Calculated properties

Compound & Case & Method & Remark & Result \\
\hline
amorphous Ga-Zn oxide (Ga:Zn = 5:1) & O atom (bonded to 3 Ga and 1 Zn; 2.63 Å from the defect) at interstitial H (charge +1; as a hydroxyl; nearest metals Ga at 2.3 Å, Zn at 2.3 Å, Ga at 2.6 Å, Ga at 2.7 Å and Ga at 2.8 Å) & HSE06 on r2SCAN geometries & such values missed their lab check; a learned potential made the glass; includes a lasting rearrangement of the glass; the sign means little, as η is near 1 & nuclear quadrupole coupling constant C_Q of ¹⁷O -3.38 MHz \\
amorphous In-Zn mixed oxide with a molar In-to-Zn ratio of 1:5 & O atom (of a hydroxyl; neighbours Zn at 1.98 Å (which has 3 O), Zn at 2.01 Å (5 O), Zn at 2.08 Å (4 O); H at 0.996 Å; 1.0 Å from the defect) at interstitial H (charge -1; as a hydroxyl; nearest metals Zn at 2.4 Å, Zn at 2.4 Å, Zn at 2.4 Å, Zn at 2.6 Å and Zn at 2.7 Å) & HSE06 on r2SCAN geometries & such values missed their lab check; a learned potential made the glass; metals trap two of the electrons, and in HSE06 such forms are almost never as stable as charge +1; includes a lasting rearrangement of the glass & nuclear quadrupole coupling constant C_Q of ¹⁷O -4.15 MHz; EFG asymmetry parameter η 0.68 \\